Computed values

## Zn4Al3 (space group P6_3/m, No. 176)
DFT-LDA results
remark: doubtful: it includes the strain energy of another functional's geometry
ΔE_f: 0.1 eV atom⁻¹

## AsTeS2 (space group P1)
rVV10 results
ΔE_f: -0.1 eV atom⁻¹

## AlGeTe3 (space group Cmc2_1, No. 36)
vdW-DF2 results
remark: doubtful: it includes the strain energy of another functional's geometry
ΔE_f: -0.2 eV atom⁻¹

## ordered AlP0.2As0.8 (space group Imm2, No. 44)
SCAN results
remark: doubtful: it includes the strain energy of another functional's geometry
ΔE_f: -0.6 eV atom⁻¹

## Rh5Pd (space group P4/mmm, No. 123)
MACE-MPA-0 (machine-learned potential) results
ΔE_f: 0.0 eV atom⁻¹

## Cu10Sn3 (space group P63/m)
MS0 results
remark: doubtful: it includes the strain energy of another functional's geometry
ΔE_f: 0.0 eV atom⁻¹

## HfNb5Pd4Al6 (space group Amm2, No. 38)
r²SCAN+SOC results
remark: doubtful: it includes the strain energy of another functional's geometry
ΔE_f: -0.3 eV atom⁻¹

## Ag2Cr2SiS6 (space group C2/m)
WC results
remark: not the ground state; doubtful: it includes the strain energy of another functional's geometry
ΔE_f: -0.6 eV atom⁻¹

## In3LaY2Ga3 (space group Amm2, No. 38)
WC results
remark: doubtful: it includes the strain energy of another functional's geometry
ΔE_f: -0.6 eV atom⁻¹

## Sc2ZrTaNi8Ga4 (space group Imm2, No. 44)
HSE results
ΔE_f: -0.6 eV atom⁻¹

## Ag2CrBr6 (space group R-3, No. 148)
optB88-vdW results
ΔE_f: -0.9 eV atom⁻¹

## BaSrUCoO6 (space group F-43m)
GAM results
ΔE_f: -2.3 eV atom⁻¹

## La2Fe2CoPtB4 (space group C222, No. 21)
BEEF-vdW results
ΔE_f: -0.4 eV atom⁻¹

## Pd2AuCuSn4 (space group P-3m1, No. 164)
GGA-PBEsol results
ΔE_f: -0.4 eV atom⁻¹

## BiLaO3 (space group R3c, No. 161)
MS-B86bl results
remark: doubtful: it includes the strain energy of another functional's geometry
ΔE_f: -2.2 eV atom⁻¹

## tin sesquiselenide (space group P-3m1, No. 164), free-standing 2D crystal, 1L
PET-OMat-S (machine-learned potential) results
remark: doubtful: it includes the strain energy of another functional's geometry
ΔE_f: -0.4 eV atom⁻¹